Within PET-MAD-S 1.6 (machine-learned potential), monoclinic AsS5Y6 [No. 12] is found to have a Voigt–Reuss–Hill shear modulus of 42.18 GPa, a polycrystalline Young's modulus (Hill) of 109.1 GPa, a highest Γ-point phonon frequency of the simulation cell of 272.6 cm^-1, a Voigt-Reuss-Hill Poisson ratio ν_VRH of 0.294, a polycrystalline longitudinal sound velocity of 5.431 km/s and a polycrystalline transverse sound velocity of 2.935 km/s.

Within HSE06, cubic InPtTa [No. 216] is found to have a Voigt–Reuss–Hill shear modulus of 77.59 GPa, a polycrystalline Young's modulus (Hill) of 203.3 GPa, a C11 of 264.4 GPa, a C12 of 135.2 GPa, a C44 of 87.74 GPa and a Voigt-Reuss-Hill Poisson ratio ν_VRH of 0.310.

orthorhombic Ga7Ni5Sc [No. 44] was studied in PBEsol, where its Voigt–Reuss–Hill shear modulus equals 70.29 GPa, its polycrystalline Young's modulus (Hill) equals 181.2 GPa and its Voigt-Reuss-Hill Poisson ratio ν_VRH equals 0.289.

rhombohedral Co5NiPt2 [No. 160] was studied in EAM (force field), where its Voigt–Reuss–Hill shear modulus equals 58.51 GPa, its polycrystalline Young's modulus (Hill) equals 158.9 GPa, its C11 equals 275.4 GPa, its C12 equals 146.2 GPa, its C13 equals 132.8 GPa and its C33 equals 300.0 GPa.